Computed values

* Ta3Al4 (Immm): PET-OMat-S (machine-learned potential) volume 16.6 Å³ per atom
* ThCr2Si2-type BaPd2As2 (I4/mmm), at 3 GPa: PBEsol volume 19.9 Å³ per atom
* monoclinic Cd3HgZn6S10 (Pm, #6): OFR2 (remark: doubtful: it includes the strain energy of another functional's geometry) enthalpy of formation -0.75 eV per atom
* trigonal SnTi3C2Se2 (P3m1, #156), under an applied pressure of 2 GPa: r²SCAN volume change -2.444 %
* tetragonal Mn3Fe3PtCo (P4mm, #99): PBEsol (remark: doubtful) density of states within about 0.2 eV of the Fermi energy 1.191 states/eV per atom, electron spin polarization in an energy window around EF 5.58 %, largest atomic spin magnetic moment 1.851 μB
* rhombohedral NdHI2 (R3m, #160): RS-DDH (remark: not the ground state) calculated E_gap 2.64 eV
* cubic YGa3 (Pm-3m, #221): PBEsol (remark: doubtful) density of states within about 0.2 eV of the Fermi energy 0.437 states/eV per atom, mean magnitude of the group velocity on the Fermi surface 6.530 10⁵ m/s
* tetragonal RbAgC2 (P4_2/mmc, #131), at the lattice parameters of CsAgC2: PBEsol average distance from each atom to its closest neighbor 1.980 Å, mean distance d_avg of the 8 nearest atoms from the Rb site 3.429 Å
* monoclinic Ba5Mg (C2/m, #12): PET-OMat-S (machine-learned potential) softest optical mode frequency at q = 0 (negative if unstable) 35.84 cm⁻¹
* orthorhombic HHgOF (Pmn2_1, #31): SevenNet-0 (machine-learned potential) bulk modulus B0 58 GPa
* tetragonal CoZr4N5 (I4/m, #87): MS0 (remark: not the ground state) calculated E_gap 0.00 eV
* orthorhombic Nb3W3Mo2 (Cmm2, #35): r2SCAN+SOC density of states within about 0.2 eV of the Fermi energy 0.555 states/eV per atom
* monoclinic FePSe (P2_1/c, #14), -1.5% strain applied along the [001] axis: PBEsol+DMFT maximum long-time d-shell magnetic moment in the paramagnetic phase 0.015 μB, maximum instantaneous local moment of a d shell 1.588 μB
* orthorhombic TaWMo4CuIr (Pmm2, #25): MACE-MPA-0 (machine-learned potential) softest optical mode frequency at q = 0 (negative if unstable) 57.02 cm⁻¹
* rhombohedral CoPdGe2Si2 (R-3m, #166): MACE-MPA-0 (machine-learned potential) softest optical mode frequency at q = 0 (negative if unstable) 50.23 cm⁻¹
* monoclinic SrLaO4 (Cm, #8): SevenNet-l3i5 (machine-learned potential) volume 16.7 Å³ per atom
* rhombohedral Mg2Zn3S4Te (R3m, #160): LDA (remark: doubtful: the gap is so narrow that the bands may be inverted) reciprocal of the direction-averaged inverse hole effective mass 0.335 mₑ
* monoclinic FePdNi4 (C2/m, #12): MACE-MPA-0 (machine-learned potential) bulk modulus B0 191 GPa
* α-TeO2, +1% strain applied along the [001] axis: HSE06 lattice parameter along the a axis 4.856 Å, lattice parameter c 7.763 Å, ρ_calc 5.790 g/cc, average distance from each atom to its closest neighbor 1.869 Å, distance from oxygen to the closest atom in its first coordination shell 1.869 Å, largest O–ligand distance in the first coordination shell 2.111 Å [experimental value: unstrained TeO2 (P41212): density 5.89 g/cm³ (288 to 298 K); unstrained TeO2 (paratellurite, tetragonal, P41212): a = 4.81, c = 7.613 Å]
* tetragonal Zn5SeTe4 (I-4, #82): MACE-MPA-0 (machine-learned potential) polycrystalline shear modulus in the Voigt-Reuss-Hill approximation 21.27 GPa, VRH Young's modulus 55.43 GPa, elastic modulus C11 70.15 GPa, elastic modulus C12 32.08 GPa, elastic modulus C13 38.35 GPa, elastic modulus C33 63.91 GPa
* orthorhombic Mg5Zn3 (Cmmm, #65): PET-MAD-S 1.6 (machine-learned potential) polycrystalline shear modulus in the Voigt-Reuss-Hill approximation 23.23 GPa, VRH Young's modulus 60.11 GPa, Poisson's ratio νH in the Hill approximation 0.294, isotropic aggregate VP 4.725 km s⁻¹, vt (polycrystal) 2.553 km s⁻¹, Debye temperature (elastic) 320.8 K
* hexagonal CsScS2 (P6_3/mmc, #194), under an applied pressure of 1.5 GPa: HSE06 volume change -2.823 %
* monoclinic Al3AsS3 (Cm, #8): GW (G₀W₀@r2SCAN) E_onset (α = 10 μm⁻¹) 4.861 eV, reflectivity R(λ = 589 nm) 15.80 %, index of refraction at 589 nm 2.319, k (589 nm) 0.000, index of refraction at 193 nm 3.276, k (193 nm) 1.459
* monoclinic CsUO3Br (P2_1/m, #11), +2% strain applied along the [010] axis: r²SCAN energy relative to the unstrained structure 2.287 meV atom⁻¹, uniaxial normal stress (compression negative) 1.476 GPa